Calculated properties

Formula; Symmetry; Theory; Formation energy [eV/atom]
Os2FeSi; Fm-3m, No. 225; r2SCAN; -0.16